crystal; symmetry; case; functional; result
ZrRuC; P-62m; -; DFT-PBEsol; formation energy -0.35 eV atom⁻¹
ReSTe; P-6m2; -; r2SCAN+rVV10; "elastic constant C33 50.15 GPa; elastic constant C44 17.21 GPa; ν_VRH 0.341"
Zn3Cd3S2Te4; Cm; -; PET-OMAD-S (machine-learned potential); formation energy -0.44 eV atom⁻¹
TiZr2HfO8; Pm; +1% biaxial strain in the (001) plane; DFT-PBEsol; "energy difference ΔE with respect to the unstrained lattice 1.184 meV/atom; average of the two in-plane principal stresses (tension taken as positive) 0.965 GPa"